Computed values

We ran r2SCAN molecular dynamics on the recoil ejection of HF from the surface of α-cristobalite SiO2(101) with 4.9 single silanols per nm², then modified (added HF: 3.7 per nm²) (kick along the outward normal to the group HF as a whole, which has no covalent bonds to the surface and whose F lies 0.45 Å below the highest atom, 1.63 nm² cell at 0 K, one trajectory after a recoil of 1.359 eV, the departing fragment being the kicked atoms with any ligands that hung on them, less any that have broken away) (remark: may be off, as the trajectory didn't conserve energy well) and found that its M_frag (atomic spheres) at 14.8 fs is 0.00 Bohr magnetons, its M_frag (atomic spheres) at 28.3 fs is 0.00 Bohr magnetons, its M_frag (atomic spheres) at 43.3 fs is 0.00 Bohr magnetons, its M_frag (atomic spheres) at 59.8 fs is 0.00 Bohr magnetons, its M_frag (atomic spheres) at 79.3 fs is 0.00 Bohr magnetons and its M_frag (atomic spheres) at 101.8 fs is 0.00 Bohr magnetons.
We ran r2SCAN molecular dynamics on the recoil ejection of AlF from the surface of aluminum (111) (clean starting surface, added fluorine coverage 14.5 nm⁻²) (kick along the outward normal to the group AlF as a whole, which has 1 Al-Al and 4 Al-F bonds to the surface and whose Al lies 1.46 Å below the highest atom, 0.83 nm² cell at 0 K, one trajectory after a recoil of 8.315 eV, the departing fragment being the kicked atoms with any ligands that hung on them, less any that have broken away) and found that its M_frag (atomic spheres) at 9 fs is 0.00 Bohr magnetons, its M_frag (atomic spheres) at 20.97 fs is 0.00 Bohr magnetons, its M_frag (atomic spheres) at 34.83 fs is 0.28 Bohr magnetons, its M_frag (atomic spheres) at 55.68 fs is 0.30 Bohr magnetons, its M_frag (atomic spheres) at 79.76 fs is 0.31 Bohr magnetons and its M_frag (atomic spheres) at 105.59 fs is 0.30 Bohr magnetons.
We ran r2SCAN molecular dynamics on the recoil ejection of Zn from the surface of wz-ZnO(10-10) (bare, then O exchanged for 2 F, 0.7/nm²) (kick along the outward normal to the Zn atom, which has 2 Zn-O and 2 Zn-F bonds to the surface and lies 1.36 Å below the highest atom, 1.34 nm² cell at 0 K, one trajectory after a recoil of 9.324 eV, the departing fragment being the kicked atoms with any ligands that hung on them, less any that have broken away) and found that its M_frag (atomic spheres) at 117.8 fs is 0.36 Bohr magnetons and its M_frag (atomic spheres) at 144.04 fs is 0.32 Bohr magnetons.
When the recoil ejection of Hf from the surface of rearranged form of bare monoclinic HfO2(001), then modified (O replaced by S: 0.9 per nm²) (kick along the outward normal to the Hf atom, which has 5 Hf-O and 1 Hf-S bonds to the surface and lies 0.88 Å below the highest atom, 1.06 nm² cell at 0 K, one trajectory after a recoil of 15.38 eV, the departing fragment being the kicked atoms with any ligands that hung on them, less any that have broken away) is calculated with r2SCAN molecular dynamics (remark: may be off, as the trajectory didn't conserve energy well), the M_frag (atomic spheres) at 131.11 fs is 0.00 Bohr magnetons, the M_frag (atomic spheres) at 172.74 fs is 0.00 Bohr magnetons, the M_frag (atomic spheres) at 219.7 fs is 0.00 Bohr magnetons and the M_frag (atomic spheres) at 269.36 fs is 0.00 Bohr magnetons.
We ran r2SCAN molecular dynamics on the recoil ejection of MoN from the surface of molybdenum (100) (clean starting surface, added nitrogen coverage 1.3 nm⁻²) (kick along the outward normal to the group MoN as a whole with ligands that it shared with its neighbours, which has 9 Mo-Mo and 4 N-Mo bonds to the surface and whose Mo lies 0.60 Å below the highest atom, 0.79 nm² cell at 0 K, one trajectory after a recoil of 8.047 eV, the departing fragment being the kicked atoms with any ligands that hung on them, less any that have broken away) and found that its M_frag (atomic spheres) at 15.04 fs is 1.59 Bohr magnetons, its M_frag (atomic spheres) at 30.85 fs is 2.47 Bohr magnetons, its M_frag (atomic spheres) at 53.29 fs is 3.74 Bohr magnetons, its M_frag (atomic spheres) at 75.75 fs is 4.09 Bohr magnetons, its M_frag (atomic spheres) at 101.01 fs is 4.13 Bohr magnetons and its M_frag (atomic spheres) at 145.92 fs is 4.51 Bohr magnetons.
When the recoil ejection of CuN from the surface of copper (111) (clean starting surface, added nitrogen coverage 4.6 nm⁻²) (kick along the outward normal to the group CuN as a whole with ligands that it shared with its neighbours, which has 8 Cu-Cu, 1 Cu-N and 3 N-Cu bonds to the surface and whose Cu lies 0.27 Å below the highest atom, 0.66 nm² cell at 0 K, one trajectory after a recoil of 8.228 eV, the departing fragment being the kicked atoms with any ligands that hung on them, less any that have broken away) is calculated with r2SCAN molecular dynamics, the M_frag (atomic spheres) at 12.98 fs is 0.00 Bohr magnetons, the M_frag (atomic spheres) at 25.29 fs is 0.48 Bohr magnetons, the M_frag (atomic spheres) at 40.85 fs is 0.49 Bohr magnetons, the M_frag (atomic spheres) at 61.94 fs is 0.08 Bohr magnetons, the M_frag (atomic spheres) at 87.2 fs is 0.23 Bohr magnetons and the M_frag (atomic spheres) at 118.08 fs is 0.10 Bohr magnetons.
We ran r2SCAN molecular dynamics on the recoil ejection of ZrF from the surface of fluorinated monoclinic ZrO2(-111) surface with 18.0 F atoms per nm² (kick along the outward normal to the group ZrF as a whole, which has 3 Zr-O and 4 Zr-F bonds to the surface and whose Zr lies 1.80 Å below the highest atom, 1.33 nm² cell at 0 K, one trajectory after a recoil of 15.45 eV, the departing fragment being the kicked atoms with any ligands that hung on them, less any that have broken away) and found that its M_frag (atomic spheres) at 10.01 fs is 0.00 Bohr magnetons, its M_frag (atomic spheres) at 21.14 fs is 0.00 Bohr magnetons, its M_frag (atomic spheres) at 33.34 fs is 0.00 Bohr magnetons, its M_frag (atomic spheres) at 46.36 fs is 0.00 Bohr magnetons, its M_frag (atomic spheres) at 60.92 fs is 0.00 Bohr magnetons and its M_frag (atomic spheres) at 78.3 fs is 0.00 Bohr magnetons.
We ran r2SCAN molecular dynamics on the recoil ejection of SiF2 from the surface of reconstructed amorphous Si3N4 with NH2 and NH, plus 6.9 HF per nm² (kick along the outward normal to the group SiF2 as a whole, which has 2 Si-N bonds to the surface and whose Si lies 3.41 Å below the highest atom, 1.16 nm² cell at 0 K, one trajectory after a recoil of 14.59 eV, the departing fragment being the kicked atoms with any ligands that hung on them, less any that have broken away) (remark: a learned potential made the glass) and found that its M_frag (atomic spheres) at 158.86 fs is 0.43 Bohr magnetons and its M_frag (atomic spheres) at 209.94 fs is 0.45 Bohr magnetons.
We ran r2SCAN molecular dynamics on the recoil ejection of TiO3 from the surface of initially bare TiN(100), then modified (N replaced by O: 8.4 per nm²) (kick along the outward normal to the group TiO3 as a whole with ligands that it shared with its neighbours, which has 2 Ti-N and 12 O-Ti bonds to the surface and whose Ti lies 0.36 Å below the highest atom, 0.71 nm² cell at 0 K, one trajectory after a recoil of 23.21 eV, the departing fragment being the kicked atoms with any ligands that hung on them, less any that have broken away) and found that its M_frag (atomic spheres) at 7.99 fs is 0.00 Bohr magnetons, its M_frag (atomic spheres) at 16.32 fs is 0.82 Bohr magnetons, its M_frag (atomic spheres) at 24.79 fs is 0.77 Bohr magnetons, its M_frag (atomic spheres) at 34.92 fs is 0.65 Bohr magnetons, its M_frag (atomic spheres) at 47.18 fs is 0.05 Bohr magnetons and its M_frag (atomic spheres) at 60.99 fs is 0.04 Bohr magnetons.
When the recoil ejection of Cl from the surface of HCl-modified H:Si(100)-(2×1) (2.5 added HCl/nm², originally one H per dimer atom) (kick along the outward normal to the Cl atom, which has 1 Cl-Si bond to the surface and is outermost, 1.18 nm² cell at 0 K, one trajectory after a recoil of 4.792 eV, the departing fragment being the kicked atoms with any ligands that hung on them, less any that have broken away) is calculated with r2SCAN molecular dynamics, the M_frag (atomic spheres) at 10.2 fs is 0.00 Bohr magnetons, the M_frag (atomic spheres) at 22.09 fs is 0.00 Bohr magnetons, the M_frag (atomic spheres) at 35.26 fs is 0.00 Bohr magnetons, the M_frag (atomic spheres) at 57.26 fs is 0.00 Bohr magnetons, the M_frag (atomic spheres) at 118.86 fs is 0.05 Bohr magnetons and the M_frag (atomic spheres) at 190.52 fs is 0.08 Bohr magnetons.